DFT results

Within HSE, a vacancy of Se next to interstitial H in zinc-blende ZnSe in F-43m (in its lowest form at each charge) (remark: not checked against measurements) is found to have a change in formation energy at a hydrostatic volume change of -1.5% (charge +1, Fermi level at the valence band top) of 7 meV, a change in formation energy at a hydrostatic volume change of +1.5% (charge +1, Fermi level at the valence band top) of -15 meV, a change in formation energy at -2% biaxial strain in the (001) plane in the most favourable orientation (charge +1, Fermi level at the valence band top) of -33 meV, a change in formation energy at +2% biaxial strain in the (001) plane in the most favourable orientation (charge +1, Fermi level at the valence band top) of 28 meV, a change in formation energy at -1% strain under uniaxial stress along [110] in the most favourable orientation (charge +1, Fermi level at the valence band top) of -11 meV and a change in formation energy at +1% strain under uniaxial stress along [110] in the most favourable orientation (charge +1, Fermi level at the valence band top) of 3 meV.

C on O's site next to Y on Zr's site in monoclinic ZrO2 in P21/c (charge 0, spin 1/2, on the O site with 3 Zr at a mean 2.09 Å, about C1 symmetry, nucleus: O with 3 Zr at 2.04 to 2.15 Å, 2.74 Å from the atom with the most spin) was studied in HSE, where its principal ¹⁷O hyperfine value (smallest in size) equals -3.85 MHz, its principal ¹⁷O hyperfine value (middle in size) equals -4.21 MHz, its principal ¹⁷O hyperfine value (largest in size) equals -15.7 MHz and its core-polarization part of the isotropic ¹⁷O hyperfine coupling equals 2.96 MHz.

Within HISS, an N dangling bond (backed by three Ga) with Se in place of the N near the interface of HfO2 on GaN(0001) (1.2 Å into the GaN from interface 2, the N face, (000-1), of GaN against HfO2) (remark: one site in one model; shallow levels aren't counted) is found to have a stable charge across the gap of GaN of 0.00 e.

$\mathrm{W_{i}}$ in α-aluminium oxide in R$\bar{3}$c (net spin 1 μB at charge -1 and 0 μB at charge -2) was studied in DD-r2SCAN (remark: one charge is never the lowest (negative U); such values missed their lab check), where its relaxation energy (charge -1, from the geometry of charge -2) equals 1.14 eV, its Huang Rhys factor (charge -1, from the geometry of charge -2) equals 16, its effective phonon energy (charge -1, along the -1/-2 configuration coordinate) equals 62 meV, its relaxation energy (charge -2, from the geometry of charge -1) equals 1.11 eV, its Huang Rhys factor (charge -2, from the geometry of charge -1) equals 16 and its effective phonon energy (charge -2, along the -1/-2 configuration coordinate) equals 60 meV.

A Zn atom (bonded to 4 O; to 5 O without the defect; 2.79 Å from the defect) at an O vacancy (charge +2; the missing O was bonded to 2 Ga and 1 Zn; nearest metals Ga at 2.1 Å, Zn at 2.1 Å, Ga at 2.5 Å, Zn at 2.8 Å and Ga at 3.1 Å) in amorphous Ga-Zn oxide (Ga:Zn = 2:1) was studied in HSE06 on r2SCAN geometries (remark: such values missed their lab check; a learned potential made the glass; includes a lasting rearrangement of the glass), where its quadrupole coupling C_Q of ⁶⁷Zn equals 21.5 MHz.

Within GGA-PBEsol, cubic CuZn in Pm$\bar{3}$m (in shear on (110) along [1-11], other stresses relaxed) (remark: not checked against measurements; so low a stress is rough, and there may be a later peak) is found to have an engineering shear strain at the peak stress of 4.9 %.

outward hopping of atomic P at the Rh(100) facet (1.7 P atoms/nm², from its most stable site 2.15 to 4.3 Å deep to that on the surface) was studied in rev-vdW-DF2 (remark: not checked against measurements; a host atom moved far off its site; the saddle leads to a state with a displaced host atom), where its overall barrier (without zero-point energy) equals 0.52 eV, its zero-point correction to the barrier equals -0.01 eV and its rate prefactor (300 °C) equals 5.2e+12 s⁻¹.

an extra W atom in amorphous Si4O5N2 (charge +1, mean over cells) was studied in r²SCAN (remark: a learned potential made the glass; an electronic state is unsure), where its Bader charge of W (at the transition state of migration) equals 1.04 e, its net spin moment (at the transition state of migration) equals 2 μB, its distance from W to its nearest atom (at the transition state of migration) equals 1.96 Å and its strain energy of the glass (at the transition state of migration) equals 4.78 eV.